Crystal  Symmetry  Functional  Result
C20H10CoN12  No. 2  r2SCAN+rVV10  shear modulus μ 6.8 GPa; Young modulus 17.6 GPa; ν 0.30; crystal density 1.61 g/cm3; bulk modulus 13.4 GPa; A^U 5.1
BaScF5  No. 15  r2SCAN + SOC  electronic band gap at the r2SCAN+SOC level 6.57 eV
Pd14GaAl  No. 123  r2SCAN  interband ε_2 averaged over 800–2500 nm 49
RbLaMnWO6  No. 4  r2SCAN+U  mean atomic volume 13.3 Å³ per atom
Cs2Ca3Br8  C2/m  r2SCAN+rVV10  number of 5p electrons per cesium atom in filled states 6.0; occupied Cs 5p band centre relative to the VBM -6.34 eV; number of 4p electrons per bromine atom in filled states 5.8; occupied Br 4p band centre relative to the VBM -0.94 eV
Y3Rh3In2Sn  Amm2  r2SCAN  bare Drude plasma energy 3.18 eV; smallest principal value of unscreened ħω_p 2.40 eV; lowest plasmon excitation energy 13.47 eV; solar absorptance at zero transmittance 43 %; daylight transmittance of a 10 nm film 27 %; bandwidth of hyperbolic dispersion 0.00 eV
Sc2IrAuC  No. 123  r2SCAN  plasma frequency 4.00 eV; v_F,rms 6.20 ×10⁵ m/s; product of electrical resistivity ρ and carrier mean free path λ 20.7 ×10⁻¹⁶ Ω m²; ħω_p,min 3.58 eV; maximum plasma energy ħω_p 4.20 eV; ρλ product along the best axis 19.5 ×10⁻¹⁶ Ω m²
Mg2Pd3Pt  Cmmm  r2SCAN  450 nm reflectance 57 %; 550 nm reflectance 61 %; 633 nm reflectance 61 %; 650 nm reflectance 61 %
PdAg  No. 12  r2SCAN  principal EFG component V_zz at the Pd site 0.69 ×10²¹ V/m²; electric field gradient asymmetry η at the palladium nucleus 0.75; unsigned quadrupole coupling constant (QCC) of Pd 11.0 MHz; Pd NQR frequency ν_NQR (highest line) 3.04 MHz; principal EFG component V_zz at the Ag site -1.66 ×10²¹ V/m²; electric field gradient asymmetry η at the silver nucleus 0.01
Rb2GeOSeS  C2/m  r2SCAN+rVV10  avg. Bader vol. (Rb) 29.6 Å³; avg. Bader vol. (Ge) 12.2 Å³; avg. Bader vol. (O) 19.9 Å³; avg. Bader vol. (Se) 43.9 Å³; avg. Bader vol. (S) 37.0 Å³
BaGeAs2  No. 15  r2SCAN+rVV10  nearest-neighbour Ge–As distance 2.42 Å; nearest-neighbour Ba–As distance 3.20 Å
Ag2AuSbS4  Pmn21  r2SCAN + SOC  hole-band spin splitting 4 meV; energy separation of the spin-split conduction bands 0.00 meV; spin-splitting coefficient α_CB 0.28 eV Å
tin triphosphide  No. 166  r2SCAN  compression modulus 48 GPa
La2RuAgGa  P21/m  r2SCAN  worst-axis ρ_0λ 31.8 ×10⁻¹⁶ Ω m²
Ba2Ag3Zn4Ga  No. 115  r2SCAN  compression modulus 51 GPa
Mg6RhPt2  No. 164  r2SCAN  formation energy from the elements -0.58 eV atom⁻¹
Ta4BSe5  No. 12  r2SCAN  ε_2 at 0.5 eV excluding the intraband (Drude) term 14; ε_2 at 0.75 eV excluding the intraband (Drude) term 5.8; ε_2 at 1 eV excluding the intraband (Drude) term 4.8; ε_2 at 1.25 eV excluding the intraband (Drude) term 8.9; ε_2 at 1.5 eV excluding the intraband (Drude) term 12; ε_2 at 2 eV excluding the intraband (Drude) term 16
ZnInAlTe2Se2  No. 5  r2SCAN+rVV10  conduction-band effective mass at 7° from the a axis 0.17 m0; electron effective mass along the b axis 0.22 m0; electron effective mass at 7° from the normal to the ab plane 0.25 m0
Tl2ZnGeTe4  No. 121  r2SCAN shifted to the HSE06 gap + SOC  calculated offset of the absorption onset above the band gap 0.39 eV; threshold energy for direct absorption of 10 per micrometer 1.51 eV; 589 nm absorption coefficient due to k-conserving transitions 27 per μm; η_max of an ideal 0.5 μm thick solar cell (direct transitions only) 14.7 %
AgZn14Ga  Amm2  r2SCAN  volume-specific absorption cross-section σ_abs/V of a small sphere in H₂O (400–700 nm) 5.2 μm²/μm³; volume-specific absorption cross-section σ_abs/V of a small sphere in H₂O (700–1350 nm) 2.9 μm²/μm³
Na2AgAlAs2  Ibam  r2SCAN + SOC  hole-band spin splitting 0.00 meV; valence-band linear Rashba/Dresselhaus spin-splitting coefficient 0.00 eV Å; energy separation of the spin-split conduction bands 0.00 meV; spin-splitting coefficient α_CB 0.00 eV Å
Cs2AlHF4  No. 123  HSE06  calculated smallest direct gap 6.28 eV; calculated SOC-corrected band gap 5.57 eV
Zr3RuAl3Si2  P-62m  r2SCAN  nearest-neighbour Ru–Al distance 2.56 Å; nearest-neighbour Al–Si distance 2.57 Å; nearest-neighbour Zr–Ru distance 2.78 Å
Sc2Fe2GeSiC  No. 8  r2SCAN  elastic tensor component C46 0.9 GPa